Computed values

PBE0-D3(BJ)/SMD//B3LYP-D4 run on rupture of the Si–N linkage upon H2F3⁻ attack on Si(OH)F2–NHSiH3 (a molecular model of silicon nitride) in aqueous media, 3 further explicit waters, etchant at 1 mol/L, associative path (remark: this method missed its lab check; the change with temperature is unreliable; ωB97M-V's Si-N barriers are far below those from measured etch rates) finished: log10 of the Eyring rate per bond in s⁻¹ (80 °C, 1 mol/L of etchant) = 6.5
DFT-r2SCAN run on amorphous InZnO_x (In/Zn = 2/1), Zn atom (bonded to 4 O; 3.44 Å from the defect) at an O vacancy (charge 0; the missing O was bonded to 3 In and 1 Zn; nearest metals In at 1.7 Å, In at 2.2 Å, Zn at 2.3 Å, In at 2.7 Å and Zn at 3.4 Å) (remark: not checked against measurements; a learned potential made the glass; it may ionize in a larger cell; with the core hole its sign may differ) finished: initial-state Zn 1s binding-energy shift (relative to its element's mean in the defect-free film) = -0.19 eV, initial-state Zn 1s binding-energy shift (relative to the same atom without the defect) = 0.00 eV